## Sb4As2Te3 (P-3m1)
r²SCAN+D4 results
density: 6.36 g cm⁻³
energy relative to competing phases: 36 meV atom⁻¹
density of states at the Fermi level: 0.06 per eV per atom

## Gd$_{2}$MoO$_{5}$ (C2/m)
r2SCAN meta-GGA results
density: 7.43 g cm⁻³
energy relative to competing phases: 26 meV atom⁻¹
cohesion energy: 6.65 eV per atom

## TiBe (Pm-3m)
GGA-PBEsol results
density: 3.85 g cm⁻³
energy relative to competing phases: -1 meV atom⁻¹
density of states at the Fermi level: 0.22 per eV per atom

## BiMoO$_{4}$ (P2$_{1}$/c)
r²SCAN+rVV10 results
density: 7.86 g cm⁻³
energy relative to competing phases: 40 meV atom⁻¹
cohesion energy: 5.18 eV per atom
density of states at the Fermi level: 0.16 per eV per atom